HfTiO4 in Pmn21, +1.12% shear strain between [001] and [010]
functional: DFT (LDA)
energy relative to the unstrained cell: 0.083 meV/atom
shear stress: 0.144 GPa

ordered In1.5Ga0.5O3 in R3, #146
functional: DFT-PBEsol
lattice constant a: 5.379 Å
lattice constant c: 14.19 Å
density: 7.147 g/cm³
mean distance to the nearest neighbour: 2.047 Å

Rb2SeCl3I3 in R3m, at 2 GPa
functional: DFT-HSE06
theoretical smallest direct gap: 1.995 eV

GaCr3B4 in Pmmm, #47
functional: DFT-PBEsol
remark: doubtful
shortest distance from Ga to its first shell of neighbours: 2.249 Å
longest distance from Ga to its first shell of neighbours: 2.249 Å

PtNi in R-3m, #166
functional: MACE-MPA-0 (machine-learned potential)
volume: 13.6 Å³/atom

ZrSi3C4 in P3m1, #156
functional: SevenNet-0 (machine-learned potential)
elastic constant C44: 30.53 GPa

Li2CuSb in F-43m, +1% biaxial strain in the (001) plane
functional: revPBE
theoretical smallest direct gap: 0.666 eV

SnNbCa2O6 in I4/m, #87, at a pressure of 2.5 GPa
functional: DFT-r2SCAN
lattice constant a: 5.573 Å
lattice constant c: 8.061 Å
density: 5.144 g/cm³
mean distance to the nearest neighbour: 2.105 Å
shortest distance from Nb to its first shell of neighbours: 1.968 Å
longest distance from Nb to its first shell of neighbours: 2.050 Å

In5BN6 in P31m, #157
functional: DFT (LDA)
volume: 12.9 Å³/atom

ordered Sn0.75Ge0.25S2, 2D slab, uniaxial strain of +1% parallel to the shortest primitive vector
functional: DFT-HSE06
electron affinity: 5.21 eV

Sn2Ge2SeS in P4mm, #99
functional: DFT-PBE
remark: doubtful
density of states within about 0.2 eV of the Fermi level: 0.289 states/eV per atom

cubic barium titanate, -0.75% biaxial strain parallel to (110)
functional: DFT-PBEsol
energy relative to the unstrained cell: 1.881 meV/atom
mean in-plane stress, positive in tension: -2.951 GPa

NbTa5C6 in P-6, #174, at a pressure of 3 GPa
functional: rSCAN
density of states within about 0.4 eV of the Fermi level: 0.437 states/eV per atom

chromium(II) oxide (CrO) in P42/mmc, #131, -1.6% biaxial strain parallel to (001)
functional: DFT-PBEsol
net magnetic moment: 0.00 μB/atom

hafnium diselenide (HfSe2), 2D slab
functional: HSEsol
electron affinity: 4.88 eV

ordered Hf0.25Ti0.75O2 in C2/m, #12, -1.5% uniaxial deformation along [001]
functional: optB86b-vdW
remark: doubtful
mean electron effective mass: 0.95 m_e

δ-CuTi, +1.2% uniaxial deformation along [100]
functional: DFT-r2SCAN
lowest optical phonon at the zone centre (negative if imaginary): 203.2 cm⁻¹

MoReO6 in P4212, #90
functional: DFT-PBE
theoretical band gap: 0.00 eV

Al3As2Sb in P3m1, #156
functional: DFT-PBE
bulk modulus: 59 GPa

Al4Te2SeS in Cm
functional: PBE+D3(BJ)
density: 3.688 g/cm³
mean distance to the nearest neighbour: 2.460 Å
lattice constant a: 16.73 Å
lattice constant b: 3.867 Å
lattice constant c: 6.618 Å
β of the conventional cell: 94.01 °

GeSi2N4 in Cc, -2% biaxial strain in the (001) plane
functional: GFN1-xTB (tight binding)
mean electron effective mass: 0.72 m_e

cubic boron arsenide in F-43m, #216, +1% biaxial strain parallel to (001)
functional: GFN1-xTB (tight binding)
energy relative to the unstrained cell: 2.574 meV/atom
mean in-plane stress, positive in tension: 3.101 GPa

Sn3Ge2Pb in Imm2, #44
functional: DFT-PBEsol
volume: 31.4 Å³/atom

zirconium silicate (ZrSiO4) in F-43m, #216
functional: DFT-PBE
remark: doubtful
hole mass (harmonic mean over directions): 2.118 m_e